Calculated properties

Crystal  Functional  Remark  Base-10 logarithm of the forward reaction rate constant in s⁻¹ at 200 °C  Base-10 logarithm of the forward reaction rate constant in s⁻¹ at 300 °C  Base-10 logarithm of the forward reaction rate constant in s⁻¹ at 400 °C
the reaction Rh(cyclo[CCHCHCHCH])(CH2CHCHCH2)* → Rh(CH2CHCHCH2)* + cyclo[CCHCHCHCH]* on Rh(211)  harmonic transition-state theory on r2SCAN+rVV10//rev-vdW-DF2  the same calculation in rev-vdW-DF2 missed its lab check on barriers; an adsorbate's ring lies on the surface, and has nearly left its metal; no saddle, and the path may rise further; the slab's lower magnetic state isn't used  7.2  8.2  8.9